Computed values

Formula	System	Theory	Remark	Minimum He ion energy to give the threshold recoil [eV]	Minimum Ne ion energy to give the threshold recoil [eV]	Minimum Ar ion energy to give the threshold recoil [eV]	Minimum Kr ion energy to give the threshold recoil [eV]	Minimum Xe ion energy to give the threshold recoil [eV]	Minimum electron energy to give the threshold recoil [keV]
bare p(2×2) buckled-dimer (100) surface of silicon modified by adding 0.8 HBr per square nanometer	recoil ejection of Br from the surface, 1.18 nm² slab at 0 K, outermost Br launched along the outward normal, 1 bond to substrate Si	r²SCAN molecular dynamics	this method missed its lab check on differences between elements' cohesive energies; from the kinematics of one elastic head-on hit from behind, so not a sputtering threshold	26.3	7.41	5.37	4.77	5.07	151
initially bare TiN(100), then modified (N replaced by 3 Cl: 2.8 per nm²)	recoil ejection of Cl from the surface, outermost Cl atom with 2 Cl-Ti bonds to the surface, recoil along the outward surface normal, 0.71 nm² cell, 0 K	r²SCAN molecular dynamics	not checked against measurements; the fragment may still share charge with the slab where its flight was stopped; from the kinematics of one elastic head-on hit from behind, so not a sputtering threshold	18.7	7.36	6.83	8.15	10.2	100